a-SiO2 slab with 4.1 surface OH per nm², reaction [C5H9O2]* + Hf(NMe2)4 → NMe2* + [C5H9O2]Hf(NMe2)3 (Hf(NMe2)4 = tetrakis(dimethylamido)hafnium) at a full inhibitor layer of pivalic acid (bound by tBuCOOH + OH* → C5H9O2* + H2O; 2.8 per nm²), less one molecule per cell,, at a gas pressure of 10 Pa, in a 1.45 nm² simulation cell | transition-state theory on rev-vdW-DF2//r2SCAN+rVV10 (remark: not checked against measurements; an unconfirmed saddle; one patch of a glass that a learned potential made; the separated products may be too high; the slab has a lower form; with estimated vibrations) | log₁₀ of the net reaction rate per surface site (s⁻¹) at 150 °C, side reactions ignored -13.0 | log₁₀ of the net reaction rate per surface site (s⁻¹) at 250 °C, side reactions ignored -11.6 | log₁₀ of the net reaction rate per surface site (s⁻¹) at 350 °C, side reactions ignored -10.6
a-Si3N4 with 4.3 NH2/nm² and 4.3 NH/nm², reaction N-H* + Hf(MeCp)2Me2 → N-Hf(MeCp)2Me* + CH4 (Hf(MeCp)2Me2 = dimethylbis(methylcyclopentadienyl)hafnium) at a full inhibitor layer of acetylacetone (enol) (bound by Hacac + NH2* → C5H7O2* + NH3; 3.4 per nm²), at a gas pressure of 10 Pa, in a 1.16 nm² simulation cell | transition-state theory on r2SCAN+rVV10 (remark: not checked against measurements; from a constrained structure, not a true saddle; its edge-sharing tetrahedra may be unusually reactive; one patch of a glass that a learned potential made; the final products' energy is unknown; the slab has a lower form; with estimated vibrations) | log₁₀ of the net reaction rate per surface site (s⁻¹) at 150 °C, side reactions ignored -96.1 | log₁₀ of the net reaction rate per surface site (s⁻¹) at 250 °C, side reactions ignored -78.4 | log₁₀ of the net reaction rate per surface site (s⁻¹) at 350 °C, side reactions ignored -66.3
clean Ru(0001) surface, reaction HfI4 → HfI3* + I* at a full inhibitor layer of butanal (bound by butanal → C4H7O* + ½ H2; 3.8 per nm²), less one molecule per cell,, at a gas pressure of 10 Pa, in a 1.57 nm² simulation cell | transition-state theory on rev-vdW-DF2//r2SCAN+rVV10 (remark: not checked against measurements; from a constrained structure, not a true saddle; the inhibitors move aside, over an unknown barrier; with estimated vibrations) | log₁₀ of the net reaction rate per surface site (s⁻¹) at 150 °C, side reactions ignored 4.0 | log₁₀ of the net reaction rate per surface site (s⁻¹) at 250 °C, side reactions ignored 3.9 | log₁₀ of the net reaction rate per surface site (s⁻¹) at 350 °C, side reactions ignored 3.9
clean W(110) surface, reaction [C4H10O3P]H* + Mo(NtBu)2(NMe2)2 → [C4H10O3P]Mo(NtBu)2(NMe2)* + HNMe2 (Mo(NtBu)2(NMe2)2 = bis(tert-butylimido)bis(dimethylamido)molybdenum) at a full inhibitor layer of butylphosphonic acid (bound by BuPO3H2 → PC4H10O3* + ½ H2; 5.4 per nm²), less one molecule per cell,, at a gas pressure of 10 Pa, in a 1.48 nm² simulation cell | transition-state theory on rev-vdW-DF2//r2SCAN+rVV10 (remark: not checked against measurements; a product has no bond to the surface, and might desorb; from a constrained structure, not a true saddle; other bonds change too; the reference layer relaxed to a lower form; the top may be a constrained point on the way into the layer; with estimated vibrations) | log₁₀ of the net reaction rate per surface site (s⁻¹) at 150 °C, side reactions ignored -12.0 | log₁₀ of the net reaction rate per surface site (s⁻¹) at 250 °C, side reactions ignored -10.9 | log₁₀ of the net reaction rate per surface site (s⁻¹) at 350 °C, side reactions ignored -10.2